First-principles data

rev-vdW-DF2 predicts that Ti adatom on Al-terminated Al₃Ti(110) has a shortest bond from adsorbate Ti to surface Ti of 2.40 Å and a shortest bond from adsorbate Ti to surface Al of 2.77 Å.

rev-vdW-DF2 gives Ti(CH3CH(CH2)CH3)CpCl2 adsorbed on Al-terminated γ-TiAl(110) a shortest bond from adsorbate Ti to surface Ti of 2.68 Å, a shortest bond from adsorbate Ti to surface Al of 2.75 Å, a shortest bond from adsorbate C to surface Al of 2.18 Å, a shortest bond from adsorbate Cl to surface Al of 2.39 Å, a longest Ti-C bond length within the adsorbate of 2.65 Å and a Ti-H bond length within the adsorbate of 2.05 Å.